First-principles data

Formula & Space group & Theory & Result \\
\hline
CsPbSF & Pmn21 & r2SCAN meta-GGA & density 5.88 g/cm³; energy above competing phases 30 meV/atom; cohesive energy 3.56 eV/atom \\
cubic ThPtHg$_{2}$ & F-43m & r2SCAN meta-GGA & density 15.18 g/cm³; energy above competing phases 159 meV/atom; cohesive energy 3.68 eV/atom; states at Fermi level 0.56 per eV per atom \\
monoclinic Sr$_{2}$HgMoO$_{6}$ & C2/m & r2SCAN meta-GGA & density 6.70 g/cm³; energy above competing phases 135 meV/atom; cohesive energy 4.94 eV/atom \\
trigonal CsBiO$_{2}$ & P-3m1 & r2SCAN meta-GGA & density 6.58 g/cm³; energy above competing phases 51 meV/atom; cohesive energy 3.57 eV/atom \\